{"formula": "AuAgSn4", "sg": "C2/m", "xc": "r2SCAN-L", "remark": "doubtful", "near-Fermi-level density of states (DOS, window half-width ≈ 0.4 eV) [states/eV per atom]": 0.403}
{"formula": "cubic LuGa3", "sg": "Pm-3m", "xc": "GGA-PBEsol", "near-Fermi-level density of states (DOS, window half-width ≈ 0.4 eV) [states/eV per atom]": 0.375, "maximum phonon frequency at Γ (simulation cell) [cm⁻¹]": 197.7}
{"formula": "hexagonal Zr3PtPdNiSi3", "sg": "P-62m", "xc": "GGA-PBEsol", "near-Fermi-level density of states (DOS, window half-width ≈ 0.4 eV) [states/eV per atom]": 0.568}
{"formula": "trigonal TaTiPtAl3", "sg": "P-3m1", "case": "P-3m1 order with 62% unlike pairs", "xc": "HSE", "near-Fermi-level density of states (DOS, window half-width ≈ 0.4 eV) [states/eV per atom]": 0.439}
{"formula": "orthorhombic Fe13Ni", "sg": "Amm2", "case": "+1.5% biaxial strain in the (100) plane, other dimensions held", "xc": "r²SCAN", "remark": "doubtful: it relaxed to a cell whose proportions differ from the given one's by over 8%", "near-Fermi-level density of states (DOS, window half-width ≈ 0.4 eV) [states/eV per atom]": 0.771, "spin polarization near the Fermi level [%]": -65.57, "maximum local spin moment [μ_B]": 2.958, "strain energy [meV per atom]": 6.854, "average in-plane normal stress (+ tensile, − compressive) [GPa]": 5.920}
{"formula": "tetragonal Nb2MnAu9", "sg": "P4/mmm", "xc": "r2SCAN+SOC", "near-Fermi-level density of states (DOS, window half-width ≈ 0.4 eV) [states/eV per atom]": 1.066, "maximum local spin moment [μ_B]": 4.339, "maximum absolute site-resolved orbital moment m_orb [μ_B]": 0.019}
{"formula": "trigonal FeCoRuGe", "sg": "P3m1", "case": "P3m1 order with 67% unlike pairs", "xc": "GGA-PBEsol", "near-Fermi-level density of states (DOS, window half-width ≈ 0.4 eV) [states/eV per atom]": 0.862, "spin polarization near the Fermi level [%]": -40.86, "maximum local spin moment [μ_B]": 2.893, "ΔE relative to the P3m1 ordered structure (33% unlike pairs) [meV per atom]": 0.722}
{"formula": "orthorhombic ordered Hf0.5Ti0.5Rh3In2", "sg": "Amm2", "case": "+2% biaxial strain in the (001) plane", "xc": "r²SCAN", "near-Fermi-level density of states (DOS, window half-width ≈ 0.4 eV) [states/eV per atom]": 0.428, "strain energy [meV per atom]": 8.226, "average in-plane normal stress (+ tensile, − compressive) [GPa]": 4.098}
{"formula": "triclinic MgIn7La4Pt2Li2", "sg": "P1", "case": "-0.5% biaxial strain in the (001) plane", "xc": "HSE", "near-Fermi-level density of states (DOS, window half-width ≈ 0.4 eV) [states/eV per atom]": 0.511}
{"formula": "monoclinic NbFe2Ni8", "sg": "C2/m", "xc": "HSE", "near-Fermi-level density of states (DOS, window half-width ≈ 0.4 eV) [states/eV per atom]": 0.343, "spin polarization near the Fermi level [%]": -12.64, "maximum local spin moment [μ_B]": 3.417}
{"formula": "monoclinic Ru4Rh2NiAl7", "sg": "C2/m", "case": "at 12 GPa", "xc": "r2SCAN+SOC", "near-Fermi-level density of states (DOS, window half-width ≈ 0.4 eV) [states/eV per atom]": 0.268}
{"formula": "monoclinic ordered NbMo0.5W0.5Se4", "sg": "Pm", "case": "-2% biaxial strain in the (001) plane", "xc": "r2SCAN+D3(BJ)", "remark": "doubtful: the cells may differ in a second way, such as a distortion that only some of them made, so their differences needn't come from the stated change", "near-Fermi-level density of states (DOS, window half-width ≈ 0.4 eV) [states/eV per atom]": 0.401}